First-principles data

We ran PBEsol on OsGa3 (P42/mnm) and found that its mean atomic volume is 17.7 Å³ per atom. When Hg2Zn2SeSTe2 (Pmm2, #25) is calculated with Stillinger-Weber (force field), the mean atomic volume is 27.2 Å³ per atom. When W2S3Se (P3m1, #156) (pressure: 1.5 GPa) is calculated with LDA, the mean atomic volume is 17.2 Å³ per atom. When Ti3MoCN (Imm2) (-1.5% uniaxial strain along [010]) is calculated with PBE, the mean atomic volume is 12.9 Å³ per atom.